compound; space group; system; lab value; method; remark; result
Pd2Ca3; No. 148; -; -; r2SCAN meta-GGA; -; net magnetic moment μ 0.0 Bohr magnetons per atom
Zr6Ge2Si; No. 189; -; -; r2SCAN meta-GGA; -; "crystal density 6.60 g/cm^3; cohesive energy per atom 5.97 eV/atom; DOS at the Fermi level 0.481 per eV per atom"
WScBa2O5N(100) surface; No. 107; -; -; r2SCAN meta-GGA; -; surface energy γ 1.3 J/m^2
Ta4Ir4Sr4Ba3RbO24; No. 215; neutral O vacancy defect (Vac_O), O-rich limit; -; r2SCAN meta-GGA; -; ΔEf 4.4 eV
GaHgS2Cl; No. 36; -; -; r²SCAN+rVV10; -; mean atomic volume 24 A^3/atom
alpha-NbO2; No. 88; -; bulk modulus = 235.8 GPa (tetragonal, 298 K, adiabatic, Hill average from single-crystal constants, ultrasonic pulse); r2SCAN meta-GGA; -; K0 237 GPa
W3Te4(01-12) surface; No. 148; -; -; r²SCAN+rVV10; -; work function 5.1 eV
Y3C; No. 12; -; -; r²SCAN+D4; -; "largest site-resolved magnetic moment 0.11 Bohr magnetons; unsigned degree of spin polarisation at EF 56 %"
AlPr3N; No. 221; -; -; r²SCAN+rVV10; 4f moments left out; net magnetic moment μ 0.0 Bohr magnetons per atom
Pt6La4CaNaAs6; No. 164; -; -; r2SCAN meta-GGA; -; "elastic shear modulus 35 GPa; Young's modulus 93 GPa"
WAs2O7; No. 198; -; -; r²SCAN+U; -; K0 61 GPa
BiSc3B4O12; No. 155; -; -; r2SCAN meta-GGA; -; net magnetic moment μ 0.0 Bohr magnetons per atom
CsCdAl2P3; Ama2; -; -; r2SCAN meta-GGA; -; theoretical bandgap energy 1.0 eV
NaTi5O8; C2/m; -; -; r2SCAN meta-GGA; -; "crystal density 4.13 g/cm^3; energy relative to the most stable decomposition products 71 meV per atom; cohesive energy per atom 6.35 eV/atom; DOS at the Fermi level 0.30 per eV per atom"
Ga2RhV; No. 129; -; -; r2SCAN meta-GGA; -; E_form -0.5 eV/atom
Sn3Li2O7; No. 2; H at an interstitial site (H_i); -; the study of a defect in DD-RSH-CAM (with r²SCAN+rVV10's lattice and size correction); -; "defect acceptor ionization energy EA − EV from DD-RSH-CAM 5.93 eV; DD-RSH-CAM formation energy of H_i⁺ at the VBM referenced to H2 gas -4.26 eV"